formula	space group	system	method	remark	result
Ti at the Mo(110)/Si-terminated 3C-SiC(111) coincidence interface	-	one solute atom per 0.84 nm², matched at 6:5 surface cells, rotated by 19.5°, SiC strained by 2.3% and 0.2%	DFT-PBEsol	the same calculation in r2SCAN missed its lab check; an idealized interface, with no sites tried inside the SiC	Δ(2γ_int) per solute atom in the Rice-Wang model, solute on the Mo fracture surface (negative = embrittling) -0.03 eV
ruthenium monoaluminide	Pm-3m	vacancy-mediated migration of Sn, on Ru's site, paired with a vacancy of Ru	RPBE on r2SCAN geometries	not checked against measurements; may not be converged with the cell's size	binding energy of the solute–vacancy pair (positive values mean binding) 0.22 eV